Within HSE06 on r2SCAN geometries, bulk CdTe (F-43m) in which 3.12% of the tellurium sites are occupied by chlorine (impurity density 4.5×10²⁰ cm⁻³) (neutral dopants in a periodic supercell, lattice constants fixed at the undoped r2SCAN+rVV10 values, without SOC) (remark: not checked against measurements) is found to have a shift of the valence band edge on doping (aligned at the host's cores) of -0.069 eV, a spectral weight kept by the valence band edge of 95 %, a share of the valence band edge on Cl of 0.3 %, a shift of the conduction band edge on doping (aligned at the host's cores) of -0.185 eV, a spectral weight kept by the conduction band edge of 94 % and a share of the conduction band edge on Cl of 1.4 %.
Within r2SCAN meta-GGA, the F-43m phase of BP with Se-for-P substitution at 6.25% of the P positions (doping level 2.7×10²¹ cm⁻³) (neutral dopants on a regular lattice, r2SCAN cell of the dopant-free crystal, SOC off) (remark: not checked against measurements) is found to have a shift of the valence band edge on doping (aligned at the host's cores) of -0.141 eV, a spectral weight kept by the valence band edge of 99 %, a share of the valence band edge on Se of 2.9 %, a shift of the conduction band edge on doping (aligned at the host's cores) of -0.157 eV, a spectral weight kept by the conduction band edge of 96 % and a share of the conduction band edge on Se of 6.2 %.
2H-MoTe2 (P63/mmc) with V on 12.5% of the Mo sites (1.6×10²¹ cm⁻³) (bulk layered crystal, periodic array of neutral dopants, at the undoped r2SCAN+rVV10 lattice, no spin-orbit coupling) was studied in r2SCAN on r2SCAN+rVV10 geometries (remark: not checked against measurements), where its shift of the valence band edge on doping (aligned at the host's cores) equals 0.152 eV, its spectral weight kept by the valence band edge equals 79 %, its share of the valence band edge on V equals 16 %, its spin splitting of the valence band edge (minority minus majority) equals 0.212 eV, its shift of the conduction band edge on doping (aligned at the host's cores) equals 0.055 eV and its spectral weight kept by the conduction band edge equals 93 %.
Within HSE06 on r2SCAN geometries, Ta-doped InGaZnO4 (R3m, 11.1% of Ga sites substituted, 1.4×10²¹ cm⁻³) (crystalline, separate Ga and Zn layers, periodic dopants (q = 0, site sym. m), undoped r2SCAN cell, w/o SOC) (remark: not checked against measurements; another form is close in energy, and other methods may prefer it) is found to have a shift of the valence band edge on doping (aligned at the host's cores) of -0.123 eV, a spectral weight kept by the valence band edge of 88 %, a share of the valence band edge on Ta of 0.2 %, a shift of the conduction band edge on doping (aligned at the host's cores) of -0.259 eV, a spectral weight kept by the conduction band edge of 99 % and a share of the conduction band edge on Ta of 1.1 %.
I-doped wurtzite CdS (P6₃mc) with 6.25% of the S sites replaced by I (1.2×10²¹ cm⁻³) (neutral dopants in a periodic supercell, lattice constants fixed at the undoped r2SCAN+rVV10 values, without SOC) was studied in HSE06 on r2SCAN geometries (remark: not checked against measurements), where its shift of the valence band edge on doping (aligned at the host's cores) equals -0.037 eV, its spectral weight kept by the valence band edge equals 91 %, its share of the valence band edge on I equals 1.6 %, its shift of the conduction band edge on doping (aligned at the host's cores) equals -0.182 eV, its spectral weight kept by the conduction band edge equals 95 % and its share of the conduction band edge on I equals 1.4 %.
cubic SrTiO3 (Pm-3m) doped with Mo on 12.5% of the Ti sites (2.1×10²¹ cm⁻³) (neutral dopants on a regular lattice, r2SCAN cell of the dopant-free crystal, SOC off) was studied in r2SCAN meta-GGA (remark: not checked against measurements; its carriers are neither clearly free nor bound), where its shift of the valence band edge on doping (aligned at the host's cores) equals -0.121 eV, its spectral weight kept by the valence band edge equals 100 %, its share of the valence band edge on Mo equals 0.0 % and its spin splitting of the valence band edge (minority minus majority) equals 0.006 eV.
Within LAK on r2SCAN geometries, Pmc21 MgZnO2 doped with 1.3×10^21 cm^-3 Ge on Zn sites (6.25% substitution) (ordered alloy, periodic neutral dopants, undoped r2SCAN lattice parameters, site sym. m, w/o SOC) (remark: not checked against measurements; another form is close in energy, and other methods may prefer it) is found to have a shift of the valence band edge on doping (aligned at the host's cores) of 0.003 eV, a spectral weight kept by the valence band edge of 80 % and a share of the valence band edge on Ge of 0.0 %.
Within LAK on r2SCAN+rVV10 geometries, γ-InSe (R3m) with 2 % of the In atoms substituted by Ge, i.e. 3.4×10²⁰ Ge per cm³ (bulk layered crystal, periodic neutral dopants, site beside 3 Se and 1 In (upper half of its layer, along z), undoped r2SCAN+rVV10 lattice, site symmetry 3m, no SOC) (remark: not checked against measurements; another form is close in energy, and other methods may prefer it) is found to have a shift of the valence band edge on doping (aligned at the host's cores) of -0.010 eV, a spectral weight kept by the valence band edge of 100 %, a share of the valence band edge on Ge of 0.3 % and a spin splitting of the valence band edge (minority minus majority) of 0.010 eV.
GaAlAs2 (P-4m2) with a substitutional Mg concentration of 6.8×10²⁰/cm³ (6.25% of Al lattice sites) (neutral dopants arranged periodically in an ordered alloy, fixed undoped r2SCAN cell, without spin-orbit interaction) was studied in r2SCAN meta-GGA (remark: not checked against measurements), where its shift of the valence band edge on doping (aligned at the host's cores) equals 0.066 eV, its spectral weight kept by the valence band edge equals 97 %, its share of the valence band edge on Mg equals 0.5 %, its shift of the conduction band edge on doping (aligned at the host's cores) equals 0.039 eV, its spectral weight kept by the conduction band edge equals 98 % and its share of the conduction band edge on Mg equals 0.1 %.
InGaZnO4 (space group R3m) with 4% Hf substitution on the In sublattice (4.9×10²⁰ cm⁻³) (Ga and Zn in separate layers, periodic neutral dopants, undoped r2SCAN lattice, site symmetry 3m, no SOC) was studied in LAK on r2SCAN geometries (remark: not checked against measurements; another form is close in energy, and other methods may prefer it), where its shift of the valence band edge on doping (aligned at the host's cores) equals 0.000 eV, its spectral weight kept by the valence band edge equals 99 %, its share of the valence band edge on Hf equals 0.0 %, its shift of the conduction band edge on doping (aligned at the host's cores) equals 0.018 eV, its spectral weight kept by the conduction band edge equals 100 % and its share of the conduction band edge on Hf equals 0.4 %.
bulk GaP (F-43m) in which 3.12% of the gallium sites are occupied by thallium (impurity density 7.7×10²⁰ cm⁻³) (neutral dopants on a regular lattice, r2SCAN cell of the dopant-free crystal, SOC off) was studied in TASK on r2SCAN geometries (remark: not checked against measurements), where its shift of the valence band edge on doping (aligned at the host's cores) equals 0.043 eV, its spectral weight kept by the valence band edge equals 98 %, its share of the valence band edge on Tl equals 1.6 %, its shift of the conduction band edge on doping (aligned at the host's cores) equals -0.019 eV, its spectral weight kept by the conduction band edge equals 90 % and its share of the conduction band edge on Tl equals 7.1 %.
Within LAK on r2SCAN geometries, ZnO (P63mc) with Nb on 1.39% of the Zn sites (5.9×10²⁰ cm⁻³) (periodic array of neutral dopants, at the undoped r2SCAN lattice, site symmetry m, no spin-orbit coupling) (remark: not checked against measurements; another form is close in energy, and other methods may prefer it) is found to have a shift of the valence band edge on doping (aligned at the host's cores) of -0.011 eV, a spectral weight kept by the valence band edge of 91 %, a share of the valence band edge on Nb of 0.0 %, a spin splitting of the valence band edge (minority minus majority) of 0.001 eV, a shift of the conduction band edge on doping (aligned at the host's cores) of -0.016 eV and a spectral weight kept by the conduction band edge of 98 %.
β-phase Ga2O3 (C2/m) at a doping level of 3.2×10²¹ cm⁻³ (P substituting for 8.33% of the Ga atoms) (neutral dopants periodically arranged on Cs sites with 4-fold oxygen coordination, undoped lattice constants from r2SCAN, SOC omitted) was studied in LAK on r2SCAN geometries (remark: not checked against measurements; another form is close in energy, and other methods may prefer it), where its shift of the valence band edge on doping (aligned at the host's cores) equals -0.072 eV, its spectral weight kept by the valence band edge equals 74 % and its share of the valence band edge on P equals 0.2 %.
bulk InSb (F-43m) in which 3.12% of the indium sites are occupied by tin (impurity density 4.5×10²⁰ cm⁻³) (neutral dopants in a periodic supercell, lattice constants fixed at the undoped r2SCAN+rVV10 values, without SOC) was studied in LAK on r2SCAN geometries (remark: not checked against measurements), where its shift of the valence band edge on doping (aligned at the host's cores) equals -0.035 eV, its spectral weight kept by the valence band edge equals 100 %, its share of the valence band edge on Sn equals 0.5 %, its shift of the conduction band edge on doping (aligned at the host's cores) equals -0.112 eV, its spectral weight kept by the conduction band edge equals 92 % and its share of the conduction band edge on Sn equals 3.7 %.
Within HSE06 on r2SCAN geometries, α-phase Ga2O3 (space group R-3c) with 6.25% of the Ga atoms replaced by Ge (2.6×10²¹ cm⁻³) (neutral dopants on a regular lattice, r2SCAN cell of the dopant-free crystal, SOC off) (remark: not checked against measurements) is found to have a shift of the valence band edge on doping (aligned at the host's cores) of -0.080 eV, a spectral weight kept by the valence band edge of 97 %, a share of the valence band edge on Ge of 0.1 %, a shift of the conduction band edge on doping (aligned at the host's cores) of -0.487 eV, a spectral weight kept by the conduction band edge of 97 % and a share of the conduction band edge on Ge of 7.5 %.
bulk SiGe (F-43m) in which 1.56% of the germanium sites are occupied by sulfur (impurity density 3.7×10²⁰ cm⁻³) (non-SOC calculation, atomically ordered alloy, regular array of charge-neutral dopants, local symmetry -43m, undoped lattice constants from r2SCAN) was studied in LAK on r2SCAN geometries (remark: not checked against measurements; another form is close in energy, and other methods may prefer it; its carriers are neither clearly free nor bound), where its shift of the valence band edge on doping (aligned at the host's cores) equals -0.045 eV, its spectral weight kept by the valence band edge equals 98 % and its share of the valence band edge on S equals 0.6 %.
Within LAK on r2SCAN geometries, GaAs (F-43m) with Tl on 6.25% of the Ga sites (1.4×10²¹ cm⁻³) (periodic array of neutral dopants, at the undoped r2SCAN lattice, no spin-orbit coupling) (remark: not checked against measurements) is found to have a shift of the valence band edge on doping (aligned at the host's cores) of 0.071 eV, a spectral weight kept by the valence band edge of 96 %, a share of the valence band edge on Tl of 3.2 %, a shift of the conduction band edge on doping (aligned at the host's cores) of -0.033 eV, a spectral weight kept by the conduction band edge of 99 % and a share of the conduction band edge on Tl of 4.9 %.